Simulation summary

According to DFT (PBEsol), Cs2LiBiBr6 (Fm-3m) (+1% uniaxial strain along [111], other dimensions held) (remark: doubtful) has an average electron effective mass of 0.48 mₑ.
According to DFT (PBEsol), Ca2TiPtO6 (C2/m) (-0.5% biaxial strain in the (010) plane) has an average electron effective mass of 0.82 mₑ.
At the DFT (PBEsol) level, monoclinic ordered Cd0.75Zn0.25S (Pm) shows an average electron effective mass of 0.13 mₑ.
According to DFT (PBE), triclinic lithium copper tungsten oxide Li2CuW2O8 (P-1) (-3% uniaxial strain along [100]) has an average electron effective mass of 1.09 mₑ.
At the LAK level, monoclinic magnesium tin oxide MgSnO2 (P2_1/m) (-1% uniaxial strain along [010]) shows an average electron effective mass of 0.66 mₑ.
According to AM05, BeZnS2 (R3m) (+3% biaxial strain in the (0001) plane, other dimensions held) has an average electron effective mass of 0.39 mₑ.
According to PBE+D3(BJ), trigonal ordered Ge0.25Si0.75O2 (P3) (+1.6% uniaxial strain along [0001]) has an average electron effective mass of 0.62 mₑ.
At the DFT (PBEsol) level, orthorhombic InGaPAs (I2_12_12_1) (-1.5% uniaxial strain along [010], other dimensions held) shows an average electron effective mass of 0.04 mₑ.
According to rev-vdW-DF2, Pb2SnO3 (P21/m) (-1.2% uniaxial strain along [100]) has an average electron effective mass of 0.31 mₑ.
At the DFT-LDA level, tetragonal cesium sodium copper telluride CsNa2CuTe2 (P4mm) shows an average electron effective mass of 0.10 mₑ.
According to DFT (PBE), Ag2PdBr4 (P4/mmm) has an average electron effective mass of 0.63 mₑ.
At the DFT-LDA level, Li2VNbO6 (R3) (on the lattice of Li2TaNbO6) (remark: doubtful) shows an average electron effective mass of 2.04 mₑ.
According to DFT (PBEsol), In4AlP5 (R3m) (-2% uniaxial strain along [0001]) has an average electron effective mass of 0.08 mₑ.
At the DFT (PBEsol) level, WMoO6 (Pmm2) (remark: doubtful: the gap is so narrow that the bands may be inverted) shows an average electron effective mass of 0.22 mₑ.
According to r2SCAN+D3(BJ), tetragonal Na2CaH2Cl2 (P4/mmm) has an average electron effective mass of 0.63 mₑ.
According to DFT (PBE), LiNbO3 (C2/m) (-2.25% biaxial strain in the (010) plane) (remark: doubtful) has an average electron effective mass of 1.48 mₑ.
According to PBE+D3(BJ), orthorhombic indium gallium aluminum phosphide InGaAlP3 (Imm2) has an average electron effective mass of 0.13 mₑ.
At the DFT (PBEsol) level, tetragonal barium strontium zirconium oxide BaSrZr2O6 (P4/mmm) (+0.75% biaxial strain in the (001) plane) shows an average electron effective mass of 0.49 mₑ.
At the PW91 level, β-germanium nitride (+1% biaxial strain in the (0001) plane) shows an average electron effective mass of 0.24 mₑ.
At the rev-vdW-DF2 level, tetragonal Sc2O2Se (I4/mmm) (at 5 GPa) shows an average electron effective mass of 3.39 mₑ.
At the DFT (PBE) level, rhombohedral scandia (Sc2O3) (R3m) shows an average electron effective mass of 0.89 mₑ.
At the PBE+D3 level, Sn4Se5S3 (Cm) (-0.5% uniaxial strain along [100]) shows an average electron effective mass of 0.32 mₑ.
At the DFT (PBE) level, triclinic Sc2InGaAl2N6 (P1) (remark: doubtful) shows an average electron effective mass of 0.70 mₑ.
According to r2SCAN meta-GGA, orthorhombic magnesium cobaltite (MgCo2O4) (Pmmn) (-3.6% biaxial strain in the (100) plane) has an average electron effective mass of 1.22 mₑ.
According to DFT-LDA, rhombohedral B5P3As2 (R3m) (+2% biaxial strain in the (0001) plane) has an average electron effective mass of 0.34 mₑ.
At the DFT-LDA level, trigonal BeCdNCl (P3m1) shows an average electron effective mass of 0.22 mₑ.
According to PBE+D3(BJ), SrPbSn2O6 (Amm2) has an average electron effective mass of 0.52 mₑ.
According to RPBE, rhombohedral sodium lithium niobium oxide NaLiNb2O6 (R3) has an average electron effective mass of 1.44 mₑ.
According to PBE+D3(BJ), WMo3S8 (P-6m2) (+0.75% uniaxial strain along [11-20]) (remark: doubtful) has an average electron effective mass of 0.61 mₑ.
According to r2SCAN+D4, a two-dimensional structure of indium monosulfide (InS) (-0.8% uniaxial strain in its plane, at right angles to a shortest lattice vector) has an average electron effective mass of 0.26 mₑ.
According to DFT (PBEsol), trigonal SrCaSb4O12 (P-31m) has an average electron effective mass of 0.40 mₑ.
At the MS2 level, monoclinic magnesium mercury oxide Mg5HgO6 (P2/m) shows an average electron effective mass of 0.29 mₑ.